Crystal  Functional  Remark  Thermochemical threshold energy at 0 K [eV]
dissociative ionization of gaseous TiF2(OH)2 to TiF2(OH)⁺ + OH + 2e⁻ by electron impact  ωB97M-V//ωB97X-D3(BJ)  not checked against measurements  13.11